F-43m CdS(110) on Fm-3m KH(100) was studied in r2SCAN+rVV10 with HSE06 band edges, where its Ev(film) - Ev(substrate) equals 1.35 eV and its Ec(film) - Ec(substrate) equals -1.05 eV. Within r2SCAN+rVV10 with HSE06 band edges, Fm-3m RbF(100) on Cm InGa3N4(010) [wurtzite (11-20)] is found to have an Ev(film) - Ev(substrate) of -5.00 eV and an Ec(film) - Ec(substrate) of 0.552 eV. Within r2SCAN+rVV10 with HSE06 band edges, R-3 CrCl3(0001) on P3121 BaZnO2(0001) is found to have an Ev(film) - Ev(substrate) of -2.15 eV and an Ec(film) - Ec(substrate) of -2.21 eV. Fm-3m RbI(110) on top of Pnma YAlO3(100) was studied in r2SCAN+rVV10 with HSE06 band edges, where its Ev(film) - Ev(substrate) equals 1.33 eV and its Ec(film) - Ec(substrate) equals -1.42 eV.